Simulation summary

TaY6O12(0001) surface (space group R-3, rhombohedral) by r2SCAN -> surface energy 0.90 J/m²
pseudobrookite-type Ti2MgO5(1 1 0) surface by r2SCAN -> surface energy 0.88 J/m²
ScGe2(1 5 0) surface (space group Cmcm, orthorhombic) by r2SCAN -> surface energy 1.11 J/m²
Ag2Ti2O10AsP(1 0 1) surface (space group Pna21, orthorhombic) by r2SCAN+rVV10 (remark: may be polar) -> surface energy 1.05 J/m²
beta-Ta2N(0001) surface by r2SCAN -> surface energy 2.82 J/m²
Be2SnGeP4 (space group I-4), (100) surface by r2SCAN -> surface energy 1.13 J/m²
TlCs3I4(2 1 1) surface (space group Im-3m, cubic) by r2SCAN+rVV10 -> surface energy 0.22 J/m²
Ni2SmSi2(0 0 1) surface (space group I4/mmm, tetragonal), without spin polarization by PBEsol -> surface energy 1.88 J/m²
cubic ScB12(2 1 1) surface by r2SCAN -> surface energy 3.01 J/m²
IrRh3S6(1 0 0) surface (space group P-1, triclinic) by r2SCAN+rVV10 -> surface energy 1.14 J/m²
parsonsite (Pb2UO10P2), (0 0 1) surface plane by r2SCAN -> surface energy 0.37 J/m²
vacancy-ordered double perovskite Cs2TeBr6(1 1 0) surface (space group Fm-3m, cubic) by r2SCAN+rVV10 -> surface energy 0.19 J/m²